First-principles data

[r²SCAN+rVV10] triclinic C3H10ClN3S [P-1]: electrons per atom (filled shells, C 2p) = 2.7, band centre from the valence band top (filled shells, C 2p) = -5.17 eV, electrons per atom (filled shells, H 1s) = 0.6, band centre from the valence band top (filled shells, H 1s) = -6.88 eV, electrons per atom (filled shells, N 2p) = 3.9, band centre from the valence band top (filled shells, N 2p) = -6.48 eV
[r²SCAN] orthorhombic U2CoC2H [Immm]: mean Bader charge (U) = 1.81 e, mean Bader charge (Co) = 0.07 e, mean Bader charge (C) = -1.62 e, mean Bader charge (H) = -0.44 e